First-principles data

| formula | space group | case | functional | DOS within ~0.2 eV of EF [states/eV per atom] |
|---|---|---|---|---|
| tetragonal Pd4Pt | I4/m | (110) slab, 13.0 Å thick film | HSE12s | 1.187 |
| hexagonal Al3IrNi2Y3 | P-62m | (10-10) slab, 6.0 Å thick film | DFT-PBEsol | 0.766 |